Computed values

When acetylacetonate adsorbates on molybdenum (321) (1.11 nm² cell, acac: acetylacetonate) is calculated with RPBE//rev-vdW-DF2 (remark: not checked against measurements; at best metastable in rev-vdW-DF2; a forced packing, past saturation), the mean formation energy per adsorbate (5.4 per nm², against CH4(g), H2O(g) and H2(g)) is 6.79 eV.
We ran optB88-vdW//rev-vdW-DF2 on atomic P adsorbed on Ni-terminated δ-Ni₂Si(100) (axes b < a < c) (surface cell area 1.05 nm²) (remark: not checked against measurements) and found that its mean formation energy per adsorbate (15.3 per nm², against PH3(g) and H2(g)) is -0.50 eV.
When Si-terminated HfSi(210) (unit cell with b < c < a) with an adsorbed layer of SiF (surface cell area 1.07 nm²) is calculated with rev-vdW-DF2 (remark: not checked against measurements), the mean formation energy per adsorbate (15.0 per nm², against HF(g), SiH4(g) and H2(g)) is -1.00 eV.
We ran RPBE//rev-vdW-DF2 on an adlayer of TiCp on Si/Ti-terminated C54-TiSi2(131) (axes a < b < c) (surface cell area 1.11 nm²) (remark: not checked against measurements) and found that its mean formation energy per adsorbate (0.9 per nm², against Ti(s), CH4(g) and H2(g)) is 4.79 eV, its mean formation energy per adsorbate (1.8 per nm², against Ti(s), CH4(g) and H2(g)) is 4.86 eV, its mean formation energy per adsorbate (2.7 per nm², against Ti(s), CH4(g) and H2(g)) is 4.94 eV, its mean formation energy per adsorbate (3.6 per nm², against Ti(s), CH4(g) and H2(g)) is 5.29 eV and its mean formation energy per adsorbate (4.5 per nm², against Ti(s), CH4(g) and H2(g)) is 5.94 eV.
We ran optB88-vdW//rev-vdW-DF2 on CH on Cu(111) (surface cell area 0.9 nm²) and found that its mean formation energy per adsorbate (1.1 per nm², against CH4(g) and H2(g)) is 2.45 eV and its mean formation energy per adsorbate (4.4 per nm², against CH4(g) and H2(g)) is 2.39 eV.
When SiH adlayer on the Ni/Si-terminated NiSi(111) surface (surface cell area 1.16 nm²) is calculated with optB88-vdW//rev-vdW-DF2 (remark: not checked against measurements; lies above a mixture of thinner and denser layers in rev-vdW-DF2), the mean formation energy per adsorbate (3.5 per nm², against SiH4(g) and H2(g)) is -0.58 eV and the mean formation energy per adsorbate (5.2 per nm², against SiH4(g) and H2(g)) is -0.45 eV.
We ran r²SCAN+rVV10//rev-vdW-DF2 on SiCl on Ir(111) (surface cell area 1.03 nm²) and found that its mean formation energy per adsorbate (1.0 per nm², against SiH4(g), HCl(g) and H2(g)) is -3.35 eV, its mean formation energy per adsorbate (1.9 per nm², against SiH4(g), HCl(g) and H2(g)) is -3.32 eV, its mean formation energy per adsorbate (2.9 per nm², against SiH4(g), HCl(g) and H2(g)) is -3.29 eV, its mean formation energy per adsorbate (3.9 per nm², against SiH4(g), HCl(g) and H2(g)) is -3.27 eV, its mean formation energy per adsorbate (4.8 per nm², against SiH4(g), HCl(g) and H2(g)) is -3.23 eV and its mean formation energy per adsorbate (6.8 per nm², against SiH4(g), HCl(g) and H2(g)) is -3.15 eV.
We ran optB88-vdW//rev-vdW-DF2 on an adlayer of CHC on Mo/N-terminated β-Mo2N(001) (1.08 nm² cell) (remark: not checked against measurements) and found that its mean formation energy per adsorbate (9.3 per nm², against CH4(g) and H2(g)) is 3.03 eV.